PBE+D3(BJ) gives NbMoSe4 (space group P-3m1) (remark: doubtful) a D(E) averaged from about 0.4 eV below to about 0.4 eV above EF of 0.384 states/eV per atom.

DFT (PBE) predicts that CdSnPBi (space group R3m) has a D(E) averaged from about 0.4 eV below to about 0.4 eV above EF of 0.087 states/eV per atom.

AM05 predicts that BaGa2Au3 (space group P-3m1) has a D(E) averaged from about 0.4 eV below to about 0.4 eV above EF of 0.415 states/eV per atom.

DFT (PBE) gives a neutral Sn vacancy in Sn3In (space group Pm-3m) (32-atom cell) (remark: doubtful) a D(E) averaged from about 0.4 eV below to about 0.4 eV above EF of 0.539 states/eV per atom.

DFT-LDA predicts that orthorhombic PtSi (space group Pnma) has a D(E) averaged from about 0.4 eV below to about 0.4 eV above EF of 0.244 states/eV per atom.

DFT (PBE) gives a substitutional Sb impurity at the Se site in a sheet of PtSe2 (4.17% Sb) a D(E) averaged from about 0.4 eV below to about 0.4 eV above EF of 0.167 states/eV per atom.

DFT (PBE) predicts that Cu substituting for Ir in C15 YIr2 (space group Fd-3m) (1 in 16) has a D(E) averaged from about 0.4 eV below to about 0.4 eV above EF of 0.679 states/eV per atom.

LDA (VWN) predicts that Hf2Ti2AlN3 (space group P63/mmc) has a D(E) averaged from about 0.4 eV below to about 0.4 eV above EF of 0.280 states/eV per atom.

DFT (r2SCAN) predicts that a neutral vacancy on the Si sublattice (next to 1 Ge, 4 Si, 4 Ta and 1 W) in Ta2W3Ge5Si5 (space group Cm) (45-atom cell) has a D(E) averaged from about 0.4 eV below to about 0.4 eV above EF of 0.278 states/eV per atom.

GFN1-xTB (tight binding) gives a substitutional Cl impurity at the S site in NbWS2Se2 (space group P-6m2) (1 in 8) a D(E) averaged from about 0.4 eV below to about 0.4 eV above EF of 0.589 states/eV per atom.

revPBE predicts that MoP (space group P63/mmc) has a D(E) averaged from about 0.4 eV below to about 0.4 eV above EF of 0.412 states/eV per atom.

DFT (PBEsol) gives a substitutional Hf impurity at the Zr site in C15 ZrV2 (space group Fd-3m) (12.5% Hf) a D(E) averaged from about 0.4 eV below to about 0.4 eV above EF of 1.704 states/eV per atom.

DFT-LDA gives Co3NiSi8 (space group Pm-3m) a D(E) averaged from about 0.4 eV below to about 0.4 eV above EF of 0.283 states/eV per atom.

DFT (PBEsol) gives a neutral O vacancy (next to 2 Nb and 1 V) in VNbO4 (space group P21/c) (36-atom cell) a D(E) averaged from about 0.4 eV below to about 0.4 eV above EF of 0.455 states/eV per atom, a spin polarisation in the vicinity of the Fermi level of 54.47 %, a net spin magnetisation per cell of 12.46 μ_B and a maximum local spin moment of 1.331 μ_B.

DFT (PBEsol) predicts that PtNi2Si3 (space group P-4m2) has a D(E) averaged from about 0.4 eV below to about 0.4 eV above EF of 0.440 states/eV per atom.

vdW-DF predicts that TiW2NiGe8 (space group Pm) has a D(E) averaged from about 0.4 eV below to about 0.4 eV above EF of 0.389 states/eV per atom.

WC gives a substitutional Ge impurity at the Al site (site 2 of 2) in Ru2Ir2CuAl3 (space group I-4m2) (16.7% Ge) (remark: doubtful) a D(E) averaged from about 0.4 eV below to about 0.4 eV above EF of 0.660 states/eV per atom.

DFT (r2SCAN) predicts that PtPdGe2 (space group P21) has a D(E) averaged from about 0.4 eV below to about 0.4 eV above EF of 0.309 states/eV per atom.

DFT (r2SCAN) gives a neutral In antisite on the Te site (site 2 of 2) in In4Te3 (space group R-3m) (28-atom cell) a D(E) averaged from about 0.4 eV below to about 0.4 eV above EF of 0.370 states/eV per atom.

DFT (PBEsol) gives a neutral Hf vacancy (site 3 of 3) in Hf3ZrC2N2 (space group Pmm2) (32-atom cell) a D(E) averaged from about 0.4 eV below to about 0.4 eV above EF of 0.163 states/eV per atom.

r2SCAN+D3(BJ) predicts that WMoP2I2 (space group Pmc21) has a D(E) averaged from about 0.4 eV below to about 0.4 eV above EF of 0.545 states/eV per atom.

DFT (r2SCAN) predicts that Si2CGe (space group Cm) has a D(E) averaged from about 0.4 eV below to about 0.4 eV above EF of 0.079 states/eV per atom.

DFT (r2SCAN) gives L10 PdPt (remark: doubtful) a D(E) averaged from about 0.4 eV below to about 0.4 eV above EF of 1.477 states/eV per atom.

optB88-vdW predicts that NbTi3O8 (space group Cmmm) has a D(E) averaged from about 0.4 eV below to about 0.4 eV above EF of 0.363 states/eV per atom.